{"formula": "gaseous Y(OH)2⁻", "case": "singlet, anion of: dihydroxoyttrium", "xc": "ωB97X-D3(BJ)", "zero-point energy E_ZP [eV]": 0.626, "ω_min (harmonic) [cm-1]": 100, "highest normal-mode frequency (harmonic) [cm-1]": 4020}
{"formula": "gaseous GeF4(SMe2)⁻", "case": "doublet, in loosely held pieces, anion of: (dimethyl sulfide)tetrafluorogermanium", "xc": "ωB97X-D3(BJ)", "zero-point energy E_ZP [eV]": 2.314}
{"formula": "gaseous TiF(NMe2)⁻", "case": "doublet, anion of: (dimethylamido)fluorotitanium", "xc": "ωB97X-D3(BJ)", "zero-point energy E_ZP [eV]": 2.237}
{"formula": "gaseous Co(CO)2⁺", "case": "triplet, cation of: dicarbonylcobalt", "xc": "ωB97X-D3(BJ)", "zero-point energy E_ZP [eV]": 0.426, "ω_min (harmonic) [cm-1]": 74, "highest normal-mode frequency (harmonic) [cm-1]": 2337}